DFT results

| formula | space group | theory | remark | mixing enthalpy with respect to C222 Si2GeO6 and C222 GeC2O6 [meV atom⁻¹] |
|---|---|---|---|---|
| SiGeCO6 | P2 | DFT (PBE) | doubtful: the cell and its end members may not have kept one structure | -22.75 |